Computed values

[DFT-PBEsol] Ir₃Fe (space group Pm3̄m, No. 221) (remark: not the ground state): lowest optical phonon at the zone centre (negative if imaginary) = 96.57 cm⁻¹
[DFT-r2SCAN] Ni₂PdIrSi₄ (space group Pm, No. 6) (remark: doubtful: it includes the strain energy of another functional's geometry): formation energy = -0.54 eV/atom
[PET-OMat-S (machine-learned potential)] cubic SrTiO3 (space group Pm-3m): lowest optical phonon at the zone centre (negative if imaginary) = -129.2 cm⁻¹
[DFT-PBEsol] Al₃Ga₂InP₆ (space group Pm, No. 6): bulk modulus = 82 GPa